Q: What does r2SCAN give for La3S8Y4 (C2/m, monoclinic)?
A: The nearest-neighbour bond length d(Y–S) is 2.76 Å and the nearest-neighbour bond length d(La–S) is 2.85 Å.

Q: What does r2SCAN give for Y2RuIr (P4/mmm)?
A: The C_abs/V of a small sphere in water (400–700 nm) is 22 μm²/μm³ and the C_abs/V of a small sphere in water (700–1350 nm) is 6.3 μm²/μm³.

Q: What does r2SCAN+rVV10 give for GeSb4Se4 (P-3m1, trigonal)?
A: The real dielectric function ε1(633 nm) is 21 and the imaginary permittivity ε″ at 633 nm is 39.

Q: What does r2SCAN+rVV10 shifted to the HSE06 gap give for K8P2Po (Immm, orthorhombic)?
A: The static index of refraction (electronic only) is 2.34, the optical permittivity ε_opt is 5.48, the real part of the complex refractive index at 589 nm is 2.59, the Δn (long-wavelength limit) is 0.051, the birefringence at a wavelength of 589 nm is 0.186 and the direct-transition absorption onset at α = 1 × 10⁴ cm⁻¹ is 1.29 eV.

Q: What does r2SCAN give for Ba3Bi2LaO9 (P-3m1, trigonal)?
A: The ε2^inter(0.5 eV) is 0.00, the ε2^inter(0.75 eV) is 0.00, the ε2^inter(1 eV) is 0.00, the ε2^inter(1.25 eV) is 0.01, the ε2^inter(1.5 eV) is 0.67 and the ε2^inter(2 eV) is 1.4.

Q: What does r2SCAN give for Zr3Ni2RuGa3 (P-62m)?
A: The lightness in the CIE L*a*b* color space is 77, the CIELAB a* is -2, the b* value is -3 and the C* is 3.

Task: estimate the r2SCAN result for CaNi2Ge2 (I4/mmm).
Answer: ε2^inter(3 eV) 11 and ε2^inter(5 eV) 6.6

Q: What does r2SCAN+rVV10 give for K4ScPu3Te8 (R-3m)?
A: The mh (∥ ab) is 37 m₀.

Q: What does HSE06 give for YOCl (R-3m)?
A: The calculated minimum vertical gap between the valence and conduction bands is 6.29 eV and the calculated E_gap with SO coupling is 5.79 eV.

Task: estimate the r2SCAN result for Rh2MnSb (I4/mmm).
Answer: calculated E_gap 0.00 eV

Task: estimate the r2SCAN result for BaRuGe3 (I4mm).
Answer: modulus of the ruthenium nuclear quadrupole coupling e²Qq/h 42.5 MHz and highest Ru NQR frequency 12.8 MHz

Task: estimate the r2SCAN+rVV10 result for tetragonal AuCl3Cs perovskite (I4/mmm, tetragonal).
Answer: incompressibility 20 GPa

Task: estimate the r2SCAN result for F6HoRb2Tl (I4/m, tetragonal).
Answer: energy offset between the first and second valence bands 1.84 eV

Q: What does HSE06 give for Co(OH)Cl (P63mc)?
A: The calculated E_gap is 4.56 eV.

Q: What does r2SCAN give for Au8Ca3Ge3 (C2/m, monoclinic)?
A: The total DOS at the Fermi energy calculated with SOC is 0.36 per eV per atom.

Task: estimate the r2SCAN shifted to the HSE06 gap with spin–orbit coupling result for CaBi2O3(TeO3) (R3).
Answer: direct-transition absorption onset at α = 1 × 10⁴ cm⁻¹ 3.27 eV, calculated absorption threshold measured from the band-gap energy 0.50 eV, direct-transition absorption onset at α = 10 × 10⁴ cm⁻¹ 3.33 eV, absorption coefficient at 589 nm from direct transitions 0.00 per μm and ideal solar cell efficiency for a 0.5 μm thick absorber with direct absorption only 2.0 %

Task: estimate the r2SCAN result for Bi2InPt7Sn2 (I4/mmm, tetragonal).
Answer: lightness in the CIE L*a*b* color space 84, CIELAB a* 0.00, b* value 0.00 and C* 0.00

Task: estimate the r2SCAN result for In3MoZr4 (P4/mmm, tetragonal).
Answer: Zr 4d contribution to N(EF) in states per eV per Zr atom 0.97, Mo 4d contribution to N(EF) in states per eV per Mo atom 0.60, In 5s contribution to N(EF) in states per eV per In atom 0.041 and In 5p contribution to N(EF) in states per eV per In atom 0.27

Task: estimate the HSE06 result for RbMnCl3·2H2O (P-1, triclinic).
Answer: magnitude of the largest Mn magnetic moment within atomic spheres 4.28 Bohr magnetons

Task: estimate the r2SCAN result for CaHPO4 (dibasic calcium phosphate) (P1, triclinic).
Answer: electron DOS effective mass 0.54 m₀, effective conduction band density of states (300 K) 9.9e+18 cm⁻³, energy offset of the second conduction band from the first 1.18 eV, mh* 17 m₀, density-of-states mass md* for holes 14 m₀ and effective DOS Nv (T = 300 K) 1.4e+21 cm⁻³

Task: estimate the r2SCAN result for Ni4AuN (C2/c).
Answer: Ni 3d electron count per atom (filled states) 8.8, occupied Ni 3d band center relative to the Fermi level -1.82 eV, Au 5d electron count per atom (filled states) 9.7, occupied Au 5d band center relative to the Fermi level -4.78 eV, N 2p electron count per atom (filled states) 4.2 and occupied N 2p band center relative to the Fermi level -7.30 eV

Task: estimate the r2SCAN result for Al3CaZn (I4mm, tetragonal).
Answer: ε2^inter(3 eV) 25 and ε2^inter(5 eV) 4.3

Task: estimate the r2SCAN+rVV10 result for C6H4Cl3N (P21).
Answer: C 2p electron count per atom (filled states) 2.6, mean energy of the filled carbon 2p states measured from the valence band edge -5.53 eV, H 1s electron count per atom (filled states) 0.6, mean energy of the filled hydrogen 1s states measured from the valence band edge -6.95 eV, N 2p electron count per atom (filled states) 4.1 and mean energy of the filled nitrogen 2p states measured from the valence band edge -5.82 eV

Q: What does r2SCAN shifted to the HSE06 gap give for KO3RbTi (P2_1/m, monoclinic)?
A: The direct-transition absorption onset at α = 1 × 10⁴ cm⁻¹ is 5.30 eV, the calculated absorption threshold measured from the band-gap energy is 0.02 eV, the direct-transition absorption onset at α = 10 × 10⁴ cm⁻¹ is 5.50 eV, the absorption coefficient at 589 nm from direct transitions is 0.00 per μm and the ideal solar cell efficiency for a 0.5 μm thick absorber with direct absorption only is 0.0 %.